Calculated properties

crystal  case  functional  shortest bond from adsorbate Cl to surface Si [Å]
atomic Cl adsorbed on Si-terminated CoSi2(111) precovered with 1.3 iPr-amd per nm²  1.49 nm² cell, iPr-amd: N,N'-diisopropylacetamidinate  rev-vdW-DF2  2.18